CoPtNi3Al5 (P4mm), Ga_Al defect (site 5 of 5), site fraction 1/20 by BEEF-vdW (remark: doubtful: it includes the strain energy of another functional's geometry) -> energy of substitution 0.64 eV
CsNdS2 (R-3m), (11-20)-oriented surface, 6.3 Å thin film by PBEsol -> largest single-site spin moment (m_max) 2.979 μB
BaMgAu2, (11-20) thin film, slab thickness of about 14 Å, surface indexed in the ordered cell by HSE06 -> work function φ 3.11 eV
MgVRuCo (F-43m), Ru_Mg⁰ defect, 32-site supercell by r²SCAN -> average outward movement of the atoms coordinating the defect site -0.029 angstrom, largest host-atom relaxation distance 0.041 angstrom
MgCrAlO4 (Imma) by PBEsol -> bulk modulus K 184 GPa
BaSrCuGe (R3m), (11-20)-oriented surface, 10.8 Å thin film by PBEsol -> density of states within about 0.2 eV of the Fermi energy 0.682 states/eV per atom
CsCl-type TiRu, (110)-oriented surface, 8.6 Å thin film by PBEsol -> work function φ 4.66 eV
MAX-phase V2GaC, Ru_V defect, site fraction 1/16 by HSE06 -> density of states within about 0.4 eV of the Fermi energy 0.415 states/eV per atom
Cu2Al2Se3Te (C2), Ag substituting for Cu, 25% Ag by M08-SO -> calculated largest gap near E_F 4.212 eV, calculated gap between the highest occupied and lowest unoccupied levels 4.212 eV
Ti2Co (I4/mcm), Va_Co⁰ defect, 24-atom supercell, Co-rich conditions by HSE06 (remark: doubtful: it includes the strain energy of another functional's geometry) -> formation energy 2.04 eV
Sc5Pd4Au (P4/mmm), (110)-oriented surface, 9.2 Å thin film by r²SCAN -> γ_surf 1.23 J m-2
Ga4Se3S (Cm) by PET-OMat-S+D3(BJ) (machine-learned potential) -> V/N 23.7 Å³ per atom